Within PBEsol on rescaled r2SCAN geometries, cleavage fracture on a (100) plane decorated with Ge_Cu substitutional defects in copper (space group No. 225) (Ge coverage 3.92 atoms nm⁻² or 1 per 4 primitive 1×1 cells, no net cell charge, cleavage through a 1.79 Å interlayer gap) (remark: not checked against measurements) is found to have a relaxed work of separation W_sep (both surfaces combined) of 3.20 J m⁻².
Within PBEsol on rescaled r2SCAN geometries, cleavage on the (211) plane of SrO (space group Fm-3m) (with a stepped cut in a cell of 7.30 × 8.94 Å) (remark: not checked against measurements; may depend on the slab's thickness) is found to have a relaxed work of separation W_sep for the lowest-energy structure found with r2SCAN (both surfaces combined) of 2.44 J m⁻².
Cleavage on the (100) plane of Cu3Sn (space group Pmmn) (D0a structure, axes b < c < a, with a stepped cut in a cell of 4.28 × 9.56 Å) was studied in RPBE on rescaled r2SCAN geometries (remark: not checked against measurements), where its relaxed work of separation W_sep for the lowest-energy structure found with r2SCAN (both surfaces combined) equals 1.56 J m⁻².